Calculated properties

Zr at the (11$\bar{2}$3)[1$\bar{1}$00] symmetric tilt grain boundary of hcp Ru, Γ = 1/0.83 atoms/nm²
functional: PBEsol
remark: the same calculation in r2SCAN missed its lab check
segregation energy at the preferred site with respect to the substitutional position in bulk Ru (negative = exothermic): -1.66 eV